compound; symmetry; theory; resistivity at 300 K [μΩ cm]
ZrCuSn; P63mc; PBEsol; 49.2
cubic ScAg2Al; Fm-3m, no. 225; PBEsol; 18.1
cubic BaPdGe; P2_13, no. 198; r2SCAN; 47.9
rhombohedral Zr3B2N2; R-3m, no. 166; PBEsol; 11.6